Calculated properties

| formula | symmetry | case | functional | remark | result |
|---|---|---|---|---|---|
| Cu bulk self-diffusion | - | - | DFT-r2SCAN | this method missed its lab check | activation energy for diffusion (including any defect formation energy) 1.96 eV |
| 4-atom Ag nanocluster on the hydroxylated α-Al2O3(0001) surface carrying 15.3 bridging OH per nm² | - | no chemical reaction with the support | DFT-PBEsol | the same calculation in r2SCAN+rVV10 missed its lab check; the flat form isn't level | energy of the heaped or upright form less the flat-lying form -0.22 eV |
| the gas-phase reaction Sn(OH)4 → Sn(OH)3 + OH | - | - | ωB97M-V//PBE0-D3(BJ) | not checked against measurements | bond dissociation enthalpy, ΔH_298 368.4 kJ mol⁻¹; Gibbs free energy of reaction at 298 K and 1 bar 319 kJ mol⁻¹; Gibbs free energy of reaction at 500 K and 1 bar 287 kJ mol⁻¹; Gibbs free energy of reaction at 700 K and 1 bar 256 kJ mol⁻¹ |
| IrI2* -> IrI* + I* on IrSi(011) with Si termination, in the b < a < c setting | - | - | RPBE//rev-vdW-DF2 | this method puts whole depositions too far uphill | ΔE of reaction with adsorbates at infinite separation -0.12 eV |
| Na3AgIn2 | Fd-3m | DFT-r2SCAN optimised crystal structure | r2SCAN + Boltzmann transport with a constant mean free path | not checked against measurements | three-axis-averaged transverse orbital Δρ/ρ(0) at Bℓ = 100 T nm (ℓ the mean free path) 4.7 %; three-axis-averaged transverse orbital Δρ/ρ(0) at Bℓ = 1000 T nm (ℓ the mean free path) 63 %; orbital Δρ_∥/ρ_0 averaged over three axes at Bℓ = 100 T·nm 2.6 %; orbital Δρ_∥/ρ_0 averaged over three axes at Bℓ = 1000 T·nm 28 % |
| reaction CN* → C* + N* on N-terminated ε-TaN(10-11) | - | - | rev-vdW-DF2 | - | C-N separation at the saddle point for the dissociating bond 2.35 angstrom; ν‡ (magnitude of the imaginary frequency, fixed slab) 310 cm^-1; net adsorbate charge at the transition state from Bader analysis -2.03 e; E_ZPE(TS) − E_ZPE(IS) -0.05 eV |
| gas-phase reaction Lu(NEtMe)3 → LuH(NEtMe)2 + MeN=CHMe | - | - | ωB97M-V//PBE0-D3(BJ) | not checked against measurements; the saddle lies below the separated products | H_TS − H_reactants at 298 K, single step 80.3 kJ mol⁻¹; ΔG^‡ for one step at 298 K, 1 bar 80 kJ mol⁻¹; ΔG^‡ for one step at 500 K, 1 bar 79 kJ mol⁻¹; ΔG^‡ for one step at 700 K, 1 bar 78 kJ mol⁻¹ |
| adsorbate-free Mo(110) surface | - | ordered monolayer of the thiol C12H10S (R-SH → RS* + ½ H2, R = biphenyl-4-yl), coverage 4.09 molecules nm⁻², 2 per surface cell | rev-vdW-DF2 | this kind of calculation missed its lab check; such changes were mostly too negative | overlayer-induced change in work function ΔW -1.56 eV |